Q: What does LDA give for the 8-formula-unit perovskite SrZrO3 cell containing 1 Sr in place of Zr and 1 vacant O site (lowest arrangement found, stress-free, space group P1, pseudocubic axes a ≤ b ≤ c) (remark: not checked against measurements; includes local shifts around the defects)?
A: The mean polar off-centring of zirconium along the a axis is 0.062 Å, the mean Zr polar displacement along the b axis is 0.018 Å and the average Zr polar off-centering along c is 0.037 Å.

Task: estimate the RPBE//r2SCAN+rVV10 result for the etch step (*Ge)2GeF2 + F(g) → (*Ge)GeF3 + *Ge• (F• breaking the Ge-Ge back bond; once the site has reacted with 1 HF) on Ge(111) with one H on each top Ge atom (1.25 nm² cell) (remark: not checked against measurements).
Answer: reaction energy ΔE = E(product) − E(separated reactants), most favorable site found -3.26 eV

Task: estimate the r2SCAN+rVV10 with PBEsol's Born charges and ε∞ result for a (001)-oriented BaTiO3/BaZrO3 perovskite superlattice (1 and 1 cation planes in turn, stress-free, space group Amm2, pseudocubic axes a ≤ b, single domain at 0 K and fixed strain) (remark: this method missed its lab check; the cell is polar, so this may be a frozen ferroelectric's response).
Answer: smallest eigenvalue of the static dielectric tensor 27.1, intermediate principal value of the static permittivity tensor 33.2 and ε_static (largest eigenvalue) 54.1

Task: estimate the harmonic transition-state theory on RPBE//rev-vdW-DF2 result for the surface reaction HCOOH(ads) → COOH(ads) + H(ads) on Cp-covered Mo(321) (2.4 Cp nm⁻²) (1.67 nm² cell) (remark: the layer has a lower arrangement that the search missed; the barrier may be far too high, as the path may not begin at the reactant's lowest pose; any barrier to entering the layer is left out).
Answer: log10 of the reactive sticking coefficient at 300 °C, neglecting site blocking by the layer -5.4

Task: estimate the PBEsol result for the band of the bend of OH bonded to two Al (the 2nd highest in wavenumber of 4 such; 2 modes per cell) at the reacting site before the step Ru(chd)(CO)3 → Ru(chd)(CO)2* + CO (chd = 1,3-cyclohexadiene) on hydroxylated (0001) surface of α-Al2O3 at a bridging OH coverage of 15.3 nm⁻² (1.4 nm² cell) (remark: not checked against measurements; rough, from few k-points).
Answer: I_IR per cell (in-plane, x + y) 260 km/mol

Q: What does PBEsol give for the band of the Si-H stretch of SiH3 bonded to Si (mixed with the Si-H stretch of SiH3 bonded to C; one mode per cell) at the reacting site after the step Si2H6(g) → SiH3* + SiH3* (at the two atoms of one dimer (bare Si and bare C)) on Si(001)-(2×1) slab with the remaining surface sites passivated by hydrogen (2.4 nm² cell) (remark: not checked against measurements; the product may have lower forms)?
A: The surface-normal component of the infrared intensity per cell is 2.9 km/mol.

Task: estimate the r2SCAN result for the Ar_i defect in CoSi2 in Fm-3m (most stable site, Ar takes a site of Co and pushes that atom out, Ar next to 8 Si and 1 Co, host Co displaced off the lattice sites, Ar taken from Ar gas) (remark: not checked against measurements).
Answer: solution energy E_sol excluding zero-point energy 7.58 eV and E_sol (with ZPE) 7.61 eV

Task: estimate the r2SCAN+rVV10 result for the ligand transfer F* + SiBr4 → Br* + SiFBr3, which hands Br to a top Zr atom (originally bonded to 6 F) on β-ZrF4(-111) slab (1.80 nm² cell).
Answer: bond length of the newly formed Br–Zr bond in the product state 2.48 Å

Q: What does r2SCAN+rVV10 give for iPrOH adsorbed on α-cristobalite SiO2(101) with 4.9 F per nm² (coverage 0.61 per nm², intact)?
A: The surface distortion energy is 0.07 eV, the E_def(adsorbate) is 0.01 eV, the interaction energy of adsorbate and substrate frozen in their adsorbed geometries is -0.62 eV and the nonlocal dispersion contribution to the adsorption energy is -0.23 eV.

Task: estimate the PBE0-D3(BJ) on r2SCAN+rVV10 geometries result for the reaction Si-CH3 + H2S → Si-SH + CH4 of one molecule with one Si-CH3 bond in amorphous organosilicate dielectric (SiCOH) containing one -CH3 group per silicon atom (simulated as Si22C22O33H66) (at one 1.84 Å bond picked for a low transition state, with the attacked Si bonded to 3 O and 1 C, and the leaving C to 3 H and 1 Si at angles of 111°, 111° and 112° to the bond) (remark: the glass is a bond-switching model).
Answer: computed supercell bandgap at the Γ point prior to insertion of the molecule 7.60 eV, computed reactant-state energy gap of the cell at the Gamma point (molecule alongside) 7.05 eV, computed transition-state band gap at Γ 5.95 eV and computed product-state energy gap of the cell at the Gamma point 6.90 eV

Q: What does harmonic transition-state theory on r2SCAN+rVV10//rev-vdW-DF2 give for the reaction TaCp(NH)* → Ta(Cp)* + NH* on N-terminated ε-TaN(10-11) (remark: the same calculation in rev-vdW-DF2 missed its lab check on barriers; no saddle was found on the path)?
A: The 200 °C forward rate constant, log10(k/s⁻¹) is 7.9, the 300 °C forward rate constant, log10(k/s⁻¹) is 9.0, the 400 °C forward rate constant, log10(k/s⁻¹) is 9.7 and the log₁₀(k_−1/s⁻¹), reverse step, per site with θ = 1 for each reacting adsorbate, T = 300 °C is 8.9.

Q: What does DD-r2SCAN + one-dimensional multiphonon theory with HSE06 coupling give for the V_O-N_O associate in beta-Ga2O3 in C2/m (on the O site with 4 Ga neighbours at a mean 2.01 Å and the O site with 3 Ga neighbours at a mean 1.87 Å, net spin 1 μB at charge 0 and 0 μB at charge -1, in a metastable form at charge 0) (remark: one charge is never the lowest (negative U); such values missed their lab check badly, and real capture can be far faster)?
A: The σ_n(T = 300 K) for direct multiphonon capture of an electron at a defect of charge 0 is 1.8e-15 cm².

Q: What does r2SCAN with semicore states give for an O atom (bonded to 2 Ga and 1 Zn at 1.86 to 2.02 Å) in amorphous In-Ga-Zn oxide (In:Ga:Zn = 1:3:6) (defect-free, quenched sample 7) (remark: such values missed their lab check; a learned potential made the glass)?
A: The C_Q(¹⁷O) is 5.75 MHz.

Task: estimate the r2SCAN+rVV10 result for a Cl atom (bonded to 2 La of the surface) of reacted SiH2Cl2 (split into ClH2Si (on La and O) and Cl (on La)) on pristine hexagonal La2O3(0001) (coverage 0.83 per nm²) (remark: other products may be lower).
Answer: minimum Cl–La bond distance to the substrate 2.98 Å, Cl-La bond length to surface (max) 3.02 Å and height z (z = 0 at the top heavy atom of the adsorbate-free surface) 1.7 Å

Q: What does ωB97X-D3(BJ) give for the oxidative addition Pt(CH3)2(CO)(g) + H2O(g) → PtH(CH3)2(OH)(CO)(g)?
A: The Hirshfeld charge of Pt in the first reactant is 0.26 e, the reacting O-H bond distance in reactant 2 is 0.96 Å, the Mayer bond order in reactant 2 of the O–H bond involved in the reaction is 1.00 and the Hirshfeld charge at the O center of the second reactant is -0.33 e.

Task: estimate the HSE06 on r2SCAN+rVV10 geometries result for a 5-layer stack of InSe in AbbA CaaC AbbA BccB CaaC stacking (sites lettered from the bottom, anions in capitals) (remark: not checked against measurements).
Answer: valence-band maximum (VBM) energy referenced to the upper vacuum level, at a fraction 0.07 of the path from Γ to K -5.872 eV, share of the VBM partial charge density in layer 1 from the bottom 10 %, share of the VBM partial charge density in layer 2 from the bottom 26 %, share of the VBM partial charge density in layer 3 from the bottom 32 %, share of the VBM partial charge density in layer 4 from the bottom 24 % and share of the VBM partial charge density in layer 5 from the bottom 9 %